1. ZrFe6Ge6 (P6/mmm), +4.5% shear strain between [1-100] and [11-20]: DFT (LDA) theoretical band-gap energy 0.0 eV